* CoFe7 (space group Fm-3m, no. 225), at the lattice parameters of CoCu7: rVV10 N(E) within ~0.2 eV of EF 1.346 states/eV per atom, spin polarization P close to the Fermi level -60.12 %, maximum site-projected spin moment 2.589 μ_B
* In2NAs (space group R3m, no. 160), at the lattice parameters of In2NSb: vdW-DF-cx N(E) within ~0.2 eV of EF 0.287 states/eV per atom
* VPd7 (space group Fm-3m, no. 225): GGA-PBEsol N(E) within ~0.2 eV of EF 1.445 states/eV per atom, spin polarization P close to the Fermi level 28.32 %, Voigt–Reuss–Hill shear modulus 72.32 GPa, E_Hill 193.7 GPa, elastic stiffness constant C11 255.3 GPa, elastic stiffness constant C12 172.9 GPa
* Ta2Ir (space group I4/mmm, no. 139), -2% axial strain in the [001] direction: LDA N(E) within ~0.2 eV of EF 1.043 states/eV per atom, average band velocity magnitude at EF 3.284 10⁵ m/s
* Pb2Ge3C (space group P3m1, no. 156), at the lattice parameters of Sn2Ge3C: GGA-PBEsol N(E) within ~0.2 eV of EF 0.177 states/eV per atom
* Os4Rh5 (space group I4/mmm, no. 139), at the lattice parameters of Os4Pt5: HSE N(E) within ~0.2 eV of EF 0.642 states/eV per atom
* ZrCoGa5 (space group P4/mmm, no. 123), at the lattice parameters of LuCoGa5: HSE N(E) within ~0.2 eV of EF 0.281 states/eV per atom
* VWAl (space group P3m1, no. 156): MS-PBEl N(E) within ~0.2 eV of EF 0.410 states/eV per atom, average band velocity magnitude at EF 4.090 10⁵ m/s
* Ti4AlPbC2 (space group P-6m2, no. 187): rVV10 N(E) within ~0.2 eV of EF 0.371 states/eV per atom
* Ni3Cu2 (space group R-3m, no. 166): r²SCAN N(E) within ~0.2 eV of EF 0.802 states/eV per atom, spin polarization P close to the Fermi level -61.61 %, maximum site-projected spin moment 0.786 μ_B
* Pt5Au (space group P4/mmm, no. 123): MS0 N(E) within ~0.2 eV of EF 1.362 states/eV per atom
* MoMnCoZn (space group F-43m): TM N(E) within ~0.2 eV of EF 0.340 states/eV per atom, average band velocity magnitude at EF 1.902 10⁵ m/s
* Ti3SbO2 (space group P-3m1, no. 164), under 12 GPa: WC N(E) within ~0.2 eV of EF 0.778 states/eV per atom
* PtPdNi2SiGe3 (space group Pm), -2.4% uniaxial strain along [001], other dimensions held: optB88-vdW N(E) within ~0.2 eV of EF 0.327 states/eV per atom, strain energy 4.898 meV atom⁻¹, uniaxial stress (+ tensile, − compressive) -4.574 GPa
* MnFe5PtPd (space group Amm2): GGA-PBEsol N(E) within ~0.2 eV of EF 0.839 states/eV per atom, spin polarization P close to the Fermi level -38.05 %, maximum site-projected spin moment 3.232 μ_B
* Au4Si3Sb (space group I4/mmm): GGA-PBEsol N(E) within ~0.2 eV of EF 0.409 states/eV per atom
* CeCoNiP2 (space group P4/nmm, no. 129): SOGGA N(E) within ~0.2 eV of EF 0.584 states/eV per atom
* As4Te3 (space group R-3m), +1.6% biaxial strain in the (0001) plane: LDA N(E) within ~0.2 eV of EF 0.063 states/eV per atom
* inverse Heusler Ti2FeGa, -1.2% axial strain in the [111] direction: SCAN N(E) within ~0.2 eV of EF 1.606 states/eV per atom, average band velocity magnitude at EF 1.536 10⁵ m/s
* NiAs-type scandium monotelluride, -0.8% axial strain in the [11-20] direction: MS2 N(E) within ~0.2 eV of EF 0.753 states/eV per atom, strain energy 0.371 meV atom⁻¹, uniaxial stress (+ tensile, − compressive) -0.488 GPa
* FeSn8 (space group P-62m, no. 189): HSE N(E) within ~0.2 eV of EF 0.506 states/eV per atom
* Ce4CuIn3 (space group P4/mmm, no. 123): GGA-PBEsol N(E) within ~0.2 eV of EF 2.415 states/eV per atom
* CrMoN2 (space group P4/mmm, no. 123): GGA-PBEsol N(E) within ~0.2 eV of EF 0.744 states/eV per atom, average band velocity magnitude at EF 3.788 10⁵ m/s, spin polarization P close to the Fermi level 7.67 %, maximum site-projected spin moment 2.270 μ_B
* Nb3CrAl2B2 (space group P3m1, no. 156): TPSS N(E) within ~0.2 eV of EF 0.474 states/eV per atom
* HfZr2CoNi2Al3 (space group Amm2, no. 38), -2% biaxial strain parallel to (001): r²SCAN+SOC N(E) within ~0.2 eV of EF 0.588 states/eV per atom, strain energy 9.155 meV atom⁻¹, mean in-plane stress (negative in compression) -4.843 GPa
* Hf6ZrTiP2 (space group P4/mmm): r²SCAN+D3(BJ) N(E) within ~0.2 eV of EF 0.605 states/eV per atom, spin polarization P close to the Fermi level -13.53 %, maximum site-projected spin moment 0.943 μ_B
* MoAgPt (space group Cmmm, no. 65): LDA N(E) within ~0.2 eV of EF 0.780 states/eV per atom
* AlRuNi2C (space group P4/mmm, no. 123): HSE N(E) within ~0.2 eV of EF 0.305 states/eV per atom, Voigt–Reuss–Hill shear modulus 105.0 GPa, E_Hill 275.4 GPa, elastic stiffness constant C11 369.0 GPa, elastic stiffness constant C12 190.3 GPa, elastic stiffness constant C13 127.6 GPa
* Mn3Co3Pt2Ni2 (space group P4mm): r²SCAN N(E) within ~0.2 eV of EF 0.817 states/eV per atom, spin polarization P close to the Fermi level 11.39 %, maximum site-projected spin moment 3.352 μ_B
* BaPdRuGe2 (space group I-4m2): PBEsol+SOC N(E) within ~0.2 eV of EF 0.344 states/eV per atom
* Rh8Cu (space group I4/mmm, no. 139): GGA-PBEsol N(E) within ~0.2 eV of EF 1.669 states/eV per atom
* Hf2Pd3Au4 (space group C2/m, no. 12): r²SCAN N(E) within ~0.2 eV of EF 0.298 states/eV per atom